DFT results

Crystal & Space group & Theory & Computed E$_g$ [eV] \\
\hline
tetragonal Al$_2$SiSe & I-42d & HSE06 hybrid DFT & 1.77 \\